| crystal | space group | case | functional | remark | density of electronic states g(E) within roughly 0.4 eV on either side of the Fermi level [states/eV per atom] |
|---|---|---|---|---|---|
| InAl3B4As8 | Cm, monoclinic | O_As center (site 7 of 8), 1 in 24 | PBEsol | doubtful: it relaxed to a cell whose proportions differ from the given one's by over 8% | 0.127 |